Formula	Symmetry	Case	Method	Bader charge of the Na atom (defect charge +1) [e]
HfZrO4	P-1	interstitial Na, an ordered alloy	DFT (r2SCAN)	0.82